First-principles data

an isolated pair of neutral Cs and Ta atoms, lowest electronic state found, classical scattering by the repulsive part of the potential, by centre-of-mass energy; scalar-relativistic r²SCAN (remark: not checked against measurements); momentum transfer cross-section σ_mt at a collision energy of 100 eV: 5.95 Å²; momentum transfer cross-section σ_mt at a collision energy of 300 eV: 3.79 Å²; momentum transfer cross-section σ_mt at a collision energy of 1000 eV: 2.15 Å²; momentum transfer cross-section σ_mt at a collision energy of 3000 eV: 1.20 Å²
clean C54 TiSi₂(001) surface, Si atom (bonded to N and 3 C) of intact adsorbed SiMe3(NMe2), coverage 0.64 per nm²; r²SCAN ΔSCF on r²SCAN+rVV10 geometries (remark: not checked against measurements; the thin slab distorts; the surface is metastable, as it has a lower form; a bond of the surface opens); initial-state part of the Si 2p3/2 shift (relative to Si bonded to N and 3 C in gaseous SiMe3(NMe2), after adding the adsorbate-free surface's work function): 1.26 eV
gas-phase reaction WBr4 → WBr3 + Br; CCSD(T)//PBE0-D3(BJ) (remark: not checked against measurements); reaction enthalpy at 298 K: 307.7 kJ mol⁻¹
CHOH adsorbed on ethylbenzene-precovered Mo(110) (1.7 PhEt/nm²), 1.75 nm² cell, PhEt: ethylbenzene; rev-vdW-DF2 (remark: the search may have missed a lower arrangement of the layer); net adsorbate charge (Bader partitioning of the electron density): -0.85 e; work function shift upon adsorption: -0.02 eV; top harmonic vibrational frequency of the adsorbed species: 3429 cm^-1